Computed values

CaY3Zr2N6 (C2/m), (100) surface, 21.3 Å film by r²SCAN → work function 2.46 eV
Al2CaZn4 (I4/mmm), (1 0 1) face, 8.2 Å thick film by vdW-DF3-opt2 (remark: doubtful) → density of states within about 0.2 eV of the Fermi energy 0.424 states/eV per atom
Mg4Rh3Cu (I4/mmm) by r²SCAN → enthalpy of formation -0.42 eV per atom
TiRh6Al5 (Cmmm), (010) surface, 6.3 Å film by LDA → calculated energy band gap 0.00 eV